Simulation summary

thermal ALD of Pt on Pt(111) from Pt(MeCp)(CH3)3, then CH3CH2I, then H2 (doses: 10 Pa for 2 s then 100 Pa for 10 s then 100 Pa for 10 s, with 5 s purges) was studied in a mean-field microkinetic model on rev-vdW-DF2 (worse than guessing on published processes) (remark: this model missed its lab check; the model has no sink for the precursor's carbon, so any that stays limits growth; no growth of Pt; that may be false, as this functional puts deposition too far uphill), where its net growth per cycle (GPC) of Pt at 100 °C equals 0.051 atoms/nm².